amorphous Ga-Zn mixed oxide with a molar Ga-to-Zn ratio of 1:1, Zn atom (bonded to 5 O at 1.98 to 2.25 Å), defect-free, quenched sample 4
functional: HSE06 on r2SCAN geometries
remark: such values missed their lab check; a learned potential made the glass
quadrupole coupling C_Q of ⁶⁷Zn: 14.1 MHz